Computed values

* Sr4GaGe3 [Pmm2]: r2SCAN mean atomic volume 29 Å³/atom